Computed values

Formula  Symmetry  System  Theory  Remark  Shortest Al-N bond (at the core) [Å]  Longest Al-N bond (at the core) [Å]
AlN  P6_3mc  undissociated basal screw dislocation, Burgers vector 1/3⟨11-20⟩, line along ⟨11-20⟩, core structure: shuffle set, in the middle of a six-membered ring, dipole array with cores 15 Å apart  DFT-r2SCAN  not checked against measurements  1.84  2.08